| Formula | System | Theory | Remark | Isotropic ²⁷Al HFCC [MHz] | ²⁷Al anisotropic hyperfine constant b (A∥ = a + 2b) [MHz] |
|---|---|---|---|---|---|
| α-Al2O3 | Os_Al defect, charge +3, spin 1, about C1 symmetry, nucleus: Al with 6 O at 1.79 to 2.10 Å, 2.92 Å from the atom with the most spin | DD-PBE0 on HSE06 geometries | the isotropic part lacks core polarization | 7.63 | 1.18 |